[r2SCAN] low-density a-InGaZnO₄ model with ρ = 4.75 g·cm⁻³, In atom (neighbours O at 2.05, 2.09, 2.09 and 2.15 Å; H at 1.85 Å; nearest metal Ga at 2.91 Å; 1.85 Å from the defect) at interstitial H (charge 0; as H on metal; nearest metals In at 1.8 Å, Ga at 3.0 Å, Ga at 3.6 Å, Zn at 3.6 Å and Zn at 4.3 Å) (remark: a learned potential made the glass; the structure isn't a minimum in HSE06; this method's Ga and In couplings were 30 to 70% too small in two measured radicals; the isotropic part lacks core polarization; this form is never the stable one in HSE06): isotropic ¹¹⁵In hyperfine coupling = -919 MHz, principal ¹¹⁵In hyperfine value (smallest in size) = -888 MHz, principal ¹¹⁵In hyperfine value (middle in size) = -913 MHz, principal ¹¹⁵In hyperfine value (largest in size) = -956 MHz